Simulation summary

Calculations on an In substitutional on Au (In_Au) (14-fold site) in rhombohedral Ca-Au-Sn compound Ca3Au4Sn (R-3m) (site fraction 1/16) with r²SCAN yield a substitutional energy of 0.7 eV. Calculations on the (110) surface of Rh3Cu4 (I4/mmm) (9.4 Å film) with PBEsol yield an electron work function of 5.1 eV. With TM, we obtain for a neutral Pd monovacancy (V_Pd) in tetragonal LaPdGaN (lanthanum palladium gallium nitride) (P4/nmm) (supercell size: 32 atoms, reference: pure elements) (remark: doubtful: it includes the strain energy of another functional's geometry) an energy of formation of 2.2 eV. With PBEsol, we obtain for BeZnSe2 (Cm) a computed max. energy gap near E_F of 2.362 eV and a computed energy of the lowest unoccupied state relative to the highest occupied state of 2.362 eV.